DFT results

r2SCAN+rVV10 run on Mo_4 cluster adsorbed on Ag(111), lowest-energy geometry found, no chemical reaction with the support (remark: this method missed its lab check; rests on an intact structure that is metastable against reacting with the surface) finished: per-atom dissociation energy of the supported cluster into isolated adatoms = 1.53 eV, detachment energy of one atom to an isolated adatom = 2.24 eV, E/atom above the bulk metal = 2.52 eV, E_bind per atom, free-atom reference (positive = stable) = 3.47 eV, energy required to break up into separate 2- and 2-atom clusters on the surface = 1.84 eV
r2SCAN run on gallium monoarsenide (F-43m), relaxed [111] tensile loading at a fixed hydrostatic pressure of 8 GPa, with the pressurized crystal as the stress and strain reference finished: strain enthalpy at 15% tensile strain = 212.2 meV atom⁻¹, strain enthalpy at 17.5% tensile strain = 277.4 meV atom⁻¹, strain enthalpy at 20% tensile strain = 345.6 meV atom⁻¹, strain enthalpy at 21.4% tensile strain = 384.0 meV atom⁻¹, strain enthalpy at 22.5% tensile strain = 414.6 meV atom⁻¹, strain enthalpy at 23.8% tensile strain = 448.5 meV atom⁻¹
r2SCAN+rVV10 run on Ta(110) whose terrace holds 0.8 Cl atoms per nm², etch step *TaCl3 + *Cl → TaCl4(g) (the Ta is an adatom, and takes Cl from the terrace), A = 1.23 nm² per surface cell (remark: not checked against measurements; a higher saddle may lie on the way; the open-shell product is less sure) finished: effective barrier including desorption, defined as the largest rise from any state to a later state = 5.85 eV
r2SCAN run on m-hafnium(IV) oxide, (H_i + Sc_Hf) complex, charge 0, C1 symmetry, local vibrational mode: the highest of 3, mainly a stretch of O-H (remark: rough, as the stretch pulls hard on its neighbours) finished: H→D isotope shift of the defect's harmonic vibrational frequency = -912.4 cm⁻¹, ν(H)/ν(D) (harmonic, H → D at the defect) = 1.374, harmonic wavenumber shift Δν for ¹⁸O-for-¹⁶O substitution at one oxygen atom 0.98 Å from the defect's hydrogen = -10.7 cm⁻¹